Simulation summary

Formula & System & Theory & Remark & Migration barrier over 10 Å from the lowest-energy site [eV] \\
\hline
interstitial Cu atom in hydrogenated amorphous silicon containing 10 at.% hydrogen & q = +1, mean over supercells & PBEsol on r2SCAN geometries & not checked against measurements; a learned potential made the glass & 1.05 \\
amorphous BN (sp²-bonded) containing one interstitial K atom & q = +1, mean over supercells & DFT-r2SCAN & not checked against measurements; the glass is a bond-switching model; the guest binds to a flaw of the glass in some cells; may be too low, as a lower state was found; a saddle is unconfirmed; a lower path may be missing & 3.47 \\
amorphous SiOₓ (x = 1.5) containing one interstitial Cu atom & q = +1, mean over supercells & DFT-r2SCAN & not checked against measurements; the glass is a bond-switching model & 0.82 \\
Ca interstitial in a-Si3N4 & q = 0, mean over supercells & DD-PBE0 on r2SCAN geometries & not checked against measurements; a learned potential made the glass; the guest binds to a flaw of the glass in some cells; an electronic state is unsure; a lower path may be missing & 5.12 \\
Cd interstitial in a-Al2O3 & q = +2, mean over supercells & r2SCAN+rVV10 on r2SCAN geometries & not checked against measurements; a learned potential made the glass; a lower path may be missing & 3.45 \\
an extra La atom in amorphous SiO2 & charge +1, mean over cells & DD-PBE0 on r2SCAN geometries & the same calculation in r2SCAN missed its lab check; a learned potential made the glass; a lower path may be missing; an electronic state is unsure; a saddle is unconfirmed & 3.05 \\
Na interstitial in a-TiSi2O6 & q = +1, mean over supercells & DFT-r2SCAN & not checked against measurements; a learned potential made the glass & 0.62 \\
interstitial K in H-free amorphous SiOC at 9% C & q = +1, mean over supercells & r2SCAN+rVV10 on r2SCAN geometries & not checked against measurements; the glass is a bond-switching model; a lower path may be missing & 0.48 \\
Al interstitial in a-CaMgSi2O6 & q = +3, mean over supercells & HSE06 on r2SCAN geometries & not checked against measurements; a learned potential made the glass; a lower path may be missing & 4.03 \\
an extra Ag atom in hydrogenated amorphous silicon, with 10% H & charge +1, mean over cells & PBEsol on r2SCAN geometries & not checked against measurements; a learned potential made the glass & 1.04 \\
an extra Al atom in amorphous sp²-bonded BN & charge +1, mean over cells & DD-PBE0 on r2SCAN geometries & not checked against measurements; the glass is a bond-switching model; an electronic state is unsure; may be too low, as a lower state was found; a lower path may be missing & 5.20 \\
interstitial Ir atom in amorphous hydrogenated silicon carbonitride, a-SiCN:H, containing 39 at.% H & q = +1, mean over supercells & r2SCAN+rVV10 on r2SCAN geometries & not checked against measurements; the glass is a bond-switching model; a lower path may be missing & 4.12 \\
an extra Li atom in silicon-rich hydrogenated amorphous silicon nitride (SiN:H) with 13% H & charge +1, mean over cells & DD-PBE0 on r2SCAN geometries & not checked against measurements; the glass is a bond-switching model & 1.52 \\
Al interstitial in a-MgAl2O4 & q = +3, mean over supercells & HSE06 on r2SCAN geometries & not checked against measurements; a learned potential made the glass; a lower path may be missing & 3.56 \\
La interstitial in a-ZrO2 & q = +3, mean over supercells & DD-PBE0 on r2SCAN geometries & not checked against measurements; a learned potential made the glass; a lower path may be missing; a saddle is unconfirmed & 6.86 \\
Na interstitial in a-Al2SiO5 & q = +1, mean over supercells & PBEsol on r2SCAN geometries & not checked against measurements; a learned potential made the glass & 1.50 \\